Within DFT-PBEsol, the Si vacancy on Ni/Si-terminated fluorite NiSi2(110) (ideal cut) (remark: the same calculation in r2SCAN missed its lab check on pure metals' adatoms; which defect holds an off-stoichiometry is unsure; this ideal face wouldn't be stable in equilibrium) is found to have an activation energy for diffusion along [-110] (formation + migration), stoichiometric crystal at 300 °C of 2.20 eV and a Q⊥ (E_f + Em) for diffusion perpendicular to [-110], stoichiometric crystal at 300 °C of 2.36 eV.